Computed values

Q: What does r²SCAN give for GdCuOSe [P4/nmm]?
A: The electrons per atom (filled shells, O 2p) is 4.8, the band centre from the valence band top (filled shells, O 2p) is -4.06 eV, the electrons per atom (filled shells, Se 4p) is 4.9 and the band centre from the valence band top (filled shells, Se 4p) is -3.68 eV.

Task: estimate the r2SCAN+rVV10 result for C13H7Cl3O2 [P-1, #2].
Answer: electrons per atom (filled shells, Cl 3p) 5.1 and band centre from the valence band top (filled shells, Cl 3p) -2.92 eV